Computed values

monoclinic Sc2GaCu3O6 (C2/m, No. 12)
functional: MS-B86bl
ScCuO2–GaCuO2 mixing energy (R-3m endmembers as reference): 26.27 meV atom⁻¹